HSE06 predicts that Na3ZnF6 (space group R3, no. 146) has a softest optical mode frequency at q = 0 (negative if unstable) of -279.8 1/cm.